With rev-vdW-DF2//r2SCAN+rVV10, we obtain for an inhibitor layer of acetic acid (bound by AcOH → C2H3O2* + ½ H2) on bare Pt(111) (1.67 nm² cell) (remark: r2SCAN+rVV10 missed its lab check on layers' densities and losses) a reaction energy per added molecule (from 0 to 0.6 per nm²) of -0.28 eV, a reaction energy per added molecule (from 0.6 to 1.2 per nm²) of -0.32 eV, a reaction energy per added molecule (from 1.2 to 2.4 per nm²) of -0.33 eV, a reaction energy per added molecule (from 2.4 to 3 per nm²) of -0.28 eV, a reaction energy per added molecule (from 3 to 4.2 per nm²) of -0.25 eV and a reaction energy per added molecule (from 4.2 to 4.8 per nm²) of -0.27 eV.
With BEEF-vdW on rev-vdW-DF2 geometries, we obtain for an ordered monolayer of the thiol C8H18S (R-SH → RS* + ½ H2, R = octyl) on unmodified TiN (100) surface (remark: not checked against measurements; a small difference, which magnifies errors) a reaction energy per added molecule (on going from 3.20 to 3.74 per nm², negative if favourable) of -1.4 eV and a reaction energy per added molecule (on going from 3.74 to 4.48 per nm², negative if favourable) of -1.1 eV.
With rev-vdW-DF2, we obtain for an ordered monolayer of the phosphonic acid C2H7O3P (R-PO(OH)2 → RPO3H* + H*, R = ethyl, H* on a surface anion) on clean anatase TiO₂(101) surface (remark: not checked against measurements; a small difference, which magnifies errors; at one density or more, protons moved, so the layer isn't quite the equation's product) a reaction energy per added molecule (on going from 3.45 to 5.17 per nm², negative if favourable) of -1.3 eV.
Calculations on an inhibitor layer of pyridine (bound by pyridine → pyridine*) on amorphous SiO2 with 4.1 OH per nm² (1.45 nm² cell) with r2SCAN+rVV10 (remark: this method missed its lab check on layers' densities and losses; one patch of a glass that a learned potential made; the slab has a lower form; this layer may not form) yield a reaction energy per added molecule (from 0 to 0.7 per nm²) of -1.17 eV and a reaction energy per added molecule (from 0.7 to 1.4 per nm²) of -0.90 eV.